Simulation summary

compound	symmetry	method	result
BLaSe$_3$	P2$_1$/c	r2SCAN shifted to the HSE06 gap	static refractive index n(0) 2.78; high-frequency dielectric constant ε$_∞$ 7.73; real refractive index (589 nm) 3.22; long-wavelength refractive-index anisotropy 0.386; 589 nm birefringence 0.834; photon energy at which the direct absorption coefficient reaches 1 μm⁻¹ 2.26 eV
Pd$_2$S$_4$U	I4$_1$/a	r2SCAN shifted to the HSE06 gap	static refractive index n(0) 3.29; high-frequency dielectric constant ε$_∞$ 10.8; real refractive index (589 nm) 3.79; long-wavelength refractive-index anisotropy 0.357; 589 nm birefringence 0.452; photon energy at which the direct absorption coefficient reaches 1 μm⁻¹ 1.57 eV
Al$_2$FeS$_4$	I$\bar{4}$	r2SCAN shifted to the HSE06 gap	static refractive index n(0) 2.06; high-frequency dielectric constant ε$_∞$ 4.25; real refractive index (589 nm) 2.11; long-wavelength refractive-index anisotropy 0.008; 589 nm birefringence 0.011; Abbe number V$_d$ 27
Br$_5$CaCuK$_2$	Cmc2$_1$	r2SCAN+rVV10 shifted to the HSE06 gap	static refractive index n(0) 1.77; high-frequency dielectric constant ε$_∞$ 3.13; real refractive index (589 nm) 1.80; long-wavelength refractive-index anisotropy 0.024; 589 nm birefringence 0.030; Abbe number V$_d$ 32